Computed values

[r2SCAN+SOC] Mg3Y3ZnSi2 (space group P-62m, No. 189): average DOS within approximately ±0.4 eV of the Fermi level = 0.421 states/eV per atom